Simulation summary

trigonal AgScSe2 (10-10)/tetragonal copper zinc germanium selenide (101) junction by r2SCAN+rVV10 => W_sep 0.779 J/m2, shortest distance across the interface 2.37 Å, dipole-induced potential shift at the interface -0.236 eV
hexagonal indium nitride (10-10) covered by monoclinic InGa3N4 (010) [wurtzite (11-20)] by r2SCAN+rVV10 with HSE06 band edges => valence band offset (InGa3N4 relative to InN) -0.319 eV, conduction band offset (InGa3N4 relative to InN) 1.18 eV
gallium nitride with an amorphous Al0.8Y0.2O1.5 overlayer by r2SCAN with hybrid band edges (remark: a learned potential made the glass) => hole barrier height 1.54 eV
GeIn2Sr3 (Cmcm) by r2SCAN => r²SCAN work of adhesion W_ad with MgO(001) 0.24 J/m2, MgO(001) interface energy σ_int from r2SCAN DFT 1.25 J/m2, wetting ratio on MgO(001) (r2SCAN) 0.30
Fm-3m LiI(100) on Fm-3m LiH(100) by r2SCAN+rVV10 => W_sep 0.230 J/m2, shortest distance across the interface 1.97 Å, dipole-induced potential shift at the interface 0.0615 eV
trigonal tellurium (10-10)/cubic potassium hexachloroplatinate (111) junction by r2SCAN+rVV10 => W_sep 0.229 J/m2, shortest distance across the interface 3.37 Å, dipole-induced potential shift at the interface -0.155 eV
cubic barium stannate (110) covered by cubic magnesium stannide (111) by r2SCAN+rVV10 with HSE06 band edges => valence band offset (Mg2Sn relative to BaSnO3) 2.91 eV, conduction band offset (Mg2Sn relative to BaSnO3) 0.367 eV
hcp lutetium (0001)/monoclinic scandium disilicate (110) junction by r2SCAN+rVV10 => shortest distance across the interface 2.12 Å, dipole-induced potential shift at the interface 0.207 eV
fcc gold (110) deposited on cubic boron arsenide (110) by r2SCAN+rVV10 with HSE06 band edges (remark: this method failed a lab check: a barrier's change between two metals on one substrate) => n-SBH 1.37 eV, p-SBH 0.380 eV
cubic lead sulfide (100) covered by orthorhombic palladium diselenide (001) by r2SCAN+rVV10 with HSE06 band edges => valence band offset (PdSe2 relative to PbS) -0.511 eV
MgSe0.0625S0.9375–Zn0.6875Hg0.3125Se heterointerface on GaAs(110) by HSE06+SOC => conduction band offset (Zn0.6875Hg0.3125Se relative to MgSe0.0625S0.9375) -1.30 eV, valence band offset (MgSe0.0625S0.9375 relative to Zn0.6875Hg0.3125Se) -1.78 eV, calculated band gap of MgSe0.0625S0.9375 4.34 eV, calculated band gap of Zn0.6875Hg0.3125Se 1.26 eV
hexagonal neodymium (0001) deposited on orthorhombic sodium tetrafluoroaluminate (010) by r2SCAN+rVV10 with HSE06 band edges (remark: this method failed a lab check: a barrier's change between two metals on one substrate; 4f levels left out) => n-SBH 0.868 eV, p-SBH 8.43 eV
4H-SiC with an amorphous lanthanum disilicate overlayer by r2SCAN (remark: a learned potential made the glass) => mass density of the insulator 4.48 g/cm^3, ε_inf (insulator) 3.16
lead hafnate–barium zirconate heterointerface on PbHfO3(001) by a dielectric-dependent hybrid+SOC (remark: this method failed a lab check: barrier for electrons) => conduction band offset (BaZrO3 relative to PbHfO3) 0.734 eV
P-4m2 AlGaAs2(112) [zincblende (110)] on I-42d CuGaSe2(110), fit 2 by r2SCAN+rVV10 => W_sep 1.44 J/m2, shortest distance across the interface 2.33 Å, dipole-induced potential shift at the interface -0.0583 eV
pyroxene-type BiGaO3 by r2SCAN => net spin moment 0.00 μB/atom